DFT results

AlBa4NbO8 in No. 65 | r2SCAN | elastic constant C44: 43.2 GPa | elastic constant C55: 47.5 GPa | elastic constant C66: 42.1 GPa
F11FeSn2 in No. 72 | r²SCAN+U | average volume per atom: 12.9 Å^3/atom